## SiH2I2* dissociation into SiHI2* and H* on the Si-terminated (112) surface of tetragonal WSi2 with 6.4 preadsorbed Br atoms per nm², supercell area of 1.24 nm²
harmonic transition-state theory on optB88-vdW//rev-vdW-DF2 results
remark: the same calculation in rev-vdW-DF2 missed its lab check on clean surfaces' barriers; the surface itself rearranges; the layer has a lower arrangement that the search missed; the layer rearranges into a higher form than its reference, and a lower one may exist
200 °C forward rate constant, log10(k/s⁻¹): -5.9
300 °C forward rate constant, log10(k/s⁻¹): -2.7
400 °C forward rate constant, log10(k/s⁻¹): -0.4